{"compound": "CsRbK2Sr4Bi4", "space_group": "I4mm", "system": "-1.6% biaxial strain in the (001) plane", "method": "PBEsol", "photon energy at which the absorption coefficient reaches 10 μm⁻¹ [eV]": 1.730, "R(589 nm) [%]": 36.49, "refractive index at 589 nm": 3.763, "k at 589 nm": 1.008, "refractive index at 193 nm": 0.767, "k at 193 nm": 1.180}
{"compound": "trigonal TiCo2As2", "space_group": "P-3m1, No. 164", "method": "PBEsol+DMFT", "largest paramagnetic-state d-shell local moment at long times [μ_B]": 0.193, "largest instantaneous d-shell moment m_inst [μ_B]": 1.620, "m*/m_band": 1.342}
{"compound": "Yb3PbC", "space_group": "Pm-3m", "method": "BEEF-vdW", "R(589 nm) [%]": 34.62, "refractive index at 589 nm": 1.934, "k at 589 nm": 1.795, "refractive index at 193 nm": 0.696, "k at 193 nm": 1.390}
{"compound": "rhombohedral ScInGaCoO6", "space_group": "R3, No. 146", "method": "PBEsol", "volume per atom [Å³ per atom]": 10.5}
{"compound": "monoclinic IrHgTe4", "space_group": "P2/m, No. 10", "method": "PBEsol", "N(E) within ~0.2 eV of E_F [states/eV per atom]": 0.475, "Voigt–Reuss–Hill shear modulus [GPa]": 22.97, "Hill-averaged Young's modulus [GPa]": 58.43, "ν_VRH": 0.272, "speed of sound (longitudinal, polycrystalline) [km s⁻¹]": 2.785, "transverse acoustic velocity v_T in polycrystalline form [km s⁻¹]": 1.559}
{"compound": "tetragonal NaAlSi", "space_group": "P4/nmm, No. 129", "system": "under biaxial strain of +1% in the (001) plane", "method": "PET-OMat-S (machine-learned potential)", "total energy per atom referenced to zero strain [meV/atom]": 1.183, "average in-plane normal stress (+ tensile, − compressive) [GPa]": 0.885}
{"compound": "orthorhombic CsLuCdS3", "space_group": "Cmcm, No. 63", "method": "optB88-vdW", "volume per atom [Å³ per atom]": 27.9}
{"compound": "trigonal HfSn4Se7Te3", "space_group": "P3m1, No. 156", "method": "LAK", "calculated VBM–CBM gap [eV]": 0.00}
{"compound": "orthorhombic Cu2GaMnSe4", "space_group": "Fmm2, No. 42", "method": "PBEsol", "lattice constant a [angstrom]": 7.879, "cell parameter along the b axis [angstrom]": 7.880, "lattice parameter c [angstrom]": 11.00, "ρ_calc [g/cc]": 5.520, "mean nearest-neighbour distance [angstrom]": 2.388}
{"compound": "MnN", "space_group": "I4/mmm", "system": "+2% biaxial strain in the (001) plane, other dimensions held", "method": "HSE06", "calculated VBM–CBM gap [eV]": 0.00}
{"compound": "orthorhombic ScInSi2O7", "space_group": "Imma, No. 74", "system": "under biaxial strain of -3% in the (001) plane", "method": "r2SCAN", "lattice constant a [angstrom]": 6.387, "cell parameter along the b axis [angstrom]": 6.489, "lattice parameter c [angstrom]": 9.536, "ρ_calc [g/cc]": 5.512, "mean nearest-neighbour distance [angstrom]": 1.824, "shortest Si–neighbor distance in the first coordination shell [angstrom]": 1.732}
{"compound": "monoclinic FePt2Ni", "space_group": "P2/m, No. 10", "method": "r2SCAN+SOC", "N(E) within ~0.2 eV of E_F [states/eV per atom]": 0.698, "highest spin magnetic moment among all atomic sites [μ_B]": 3.240, "highest atom-resolved orbital moment m_L in absolute value [μ_B]": 0.068}